Q: What does DFT-PBEsol give for the 1T-lithium titanium disulfide (10-10) surface (space group P-3m1, #164) (5.9 Å film)?
A: The surface energy is 0.78 J/m².

Task: estimate the LDA (VWN) result for the (110) surface of HfTiC2 (space group P4/mmm) (8.9 Å film) (remark: doubtful: it includes the strain energy of another functional's geometry).
Answer: surface energy 2.02 J/m²

Task: estimate the PBE+D3 result for the rock-salt silver chloride (001) surface (space group Fm-3m, #225) (11.2 Å film) (remark: doubtful: it includes the strain energy of another functional's geometry).
Answer: surface energy 0.37 J/m²

Task: estimate the PET-OMat-S (machine-learned potential) result for the (11-20) surface of GaAl2PAs2 (space group P3m1) (5.9 Å film).
Answer: surface energy 0.74 J/m²

Task: estimate the DFT-PBE result for the MoSi₄W (001) surface (space group I4₁/amd, #141) (15.6 Å film) (remark: doubtful: it includes the strain energy of another functional's geometry).
Answer: surface energy 2.44 J/m²

Task: estimate the DFT-PBEsol result for the D019 Co₃Nb (0001) surface (4.1 Å film) (remark: doubtful: it includes the strain energy of another functional's geometry).
Answer: surface energy 2.89 J/m²

Task: estimate the PW91 result for the CTiZr (11-20) surface (space group R3m, #160) (6.4 Å film) (remark: doubtful: it includes the strain energy of another functional's geometry).
Answer: surface energy 2.64 J/m²

Task: estimate the DFT-PBEsol result for the zirconium titanate (001) surface (space group P2/c, #13) (5.1 Å film).
Answer: surface energy 1.10 J/m²

Q: What does DFT-r2SCAN give for the AsGaInSb (11-20) surface (space group R3m, #160) (4.3 Å film)?
A: The surface energy is 0.33 J/m².

Q: What does SevenNet-l3i5 (machine-learned potential) give for the zinc-blende gallium phosphide (110) surface (9.6 Å film)?
A: The surface energy is 0.67 J/m².
Measurements on it find a surface energy of 1.9 J/m² (zinc-blende, (110) face).

Q: What does DFT-PBE give for the bismuth-I (10-11) surface (15.1 Å film)?
A: The surface energy is 0.30 J/m².
In the lab, Bi (phase not stated) shows a mean surface energy of 0.5 J/m² (513 K).

Q: What does PET-MAD-S 1.6 (machine-learned potential) give for the As₂ScY (110) surface (space group P4/mmm, #123) (8.4 Å film)?
A: The surface energy is 0.74 J/m².

Q: What does DFT-PBE give for the (0001) surface of hcp Pd (space group P63/mmc) (4.6 Å film)?
A: The surface energy is 1.25 J/m².
When Pd (fcc, Fm-3m) is measured, the mean surface energy is 2.1 J/m².

Task: estimate the PBE+D2 result for the (001) surface of FeSi-type RuSi (space group P213) (9.4 Å film) (remark: doubtful: it includes the strain energy of another functional's geometry).
Answer: surface energy 2.77 J/m²

Task: estimate the LAK result for the lithium iodide (001) surface (space group Fm-3m, #225) (11.8 Å film) (remark: doubtful: it includes the strain energy of another functional's geometry).
Answer: surface energy 0.09 J/m²

Task: estimate the DFT-PBEsol result for the tantalum phosphide (11-20) surface (space group P-6m2, #187) (13.1 Å film).
Answer: surface energy 2.87 J/m²

Q: What does PET-MAD-S 1.6 (machine-learned potential) give for the MoSi₈W₃ (010) surface (space group Cmmm, #65) (11.8 Å film)?
A: The surface energy is 2.15 J/m².

Q: What does MACE-MPA-0 (machine-learned potential) give for the (010) surface of M'-YTaO4 (space group P2/c) (11.1 Å film)?
A: The surface energy is 0.60 J/m².

Task: estimate the DFT-PBEsol result for the AsNbPTa (010) surface (space group Imm2, #44) (3.4 Å film) (remark: doubtful: it includes the strain energy of another functional's geometry).
Answer: surface energy 2.08 J/m²

Task: estimate the MACE-MPA-0 (machine-learned potential) result for the rhenium ditelluride (001) surface (space group Pa-3, #205) (13.1 Å film).
Answer: surface energy 0.66 J/m²

Task: estimate the DFT-PBE result for the AuPdSn₂ (11-20) surface (space group P-3m1, #164) (8.5 Å film).
Answer: surface energy 0.78 J/m²

Q: What does DFT-PBE give for the orthorhombic palladium monogermanide (010) surface (5.3 Å film) (remark: doubtful: it includes the strain energy of another functional's geometry)?
A: The surface energy is 1.11 J/m².

Q: What does DFT-PBE give for the α-diniobium carbide (100) surface (space group Pnma, #62) (21.7 Å film) (remark: doubtful: it includes the strain energy of another functional's geometry)?
A: The surface energy is 3.13 J/m².

Q: What does DFT-PBEsol give for the GeIrPtSi (010) surface (space group P2₁/m, #11) (5.4 Å film)?
A: The surface energy is 1.89 J/m².

Q: What does DFT-PBEsol give for the Ag₂La (110) surface (space group Imma, #74) (10.0 Å film)?
A: The surface energy is 1.10 J/m².

Q: What does LAK give for the (001) surface of ZnSn2O5 (space group Cmcm) (15.6 Å film) (remark: doubtful: it includes the strain energy of another functional's geometry)?
A: The surface energy is 1.87 J/m².

Task: estimate the PET-OMat-S (machine-learned potential) result for the GeO₄Si (100) surface (space group P-42₁m, #113) (4.4 Å film).
Answer: surface energy 0.22 J/m²

Q: What does PBEsol+U give for the hafnium titanate (100) surface (space group I-4m2, #119) (5.8 Å film)?
A: The surface energy is 1.02 J/m².

Task: estimate the revTPSS result for the (11-20) surface of Sn3Se2Te (space group P-3m1) (4.4 Å film) (remark: doubtful: it includes the strain energy of another functional's geometry).
Answer: surface energy 0.19 J/m²

Task: estimate the PBEsol+U result for the titanium orthosilicate (100) surface (space group Cmmm, #65) (9.4 Å film) (remark: doubtful: it includes the strain energy of another functional's geometry).
Answer: surface energy 1.05 J/m²

Q: What does DFT-PBEsol give for the Hg₂S₄SeZn₃ (010) surface (space group Imm2, #44) (4.0 Å film)?
A: The surface energy is 0.29 J/m².

Task: estimate the WC result for the Li₄N₂Sr (110) surface (space group I4₁/amd, #141) (5.4 Å film).
Answer: surface energy 1.32 J/m²